DFT results

- ScCo2Ga (space group Cmcm), in the unit cell of ScPt2Ga: PBEsol mean density of states in a window of roughly ±0.2 eV centred on EF 1.090 states/eV per atom, near-EF spin polarization -48.76 %, highest spin magnetic moment among all atomic sites 1.162 Bohr magnetons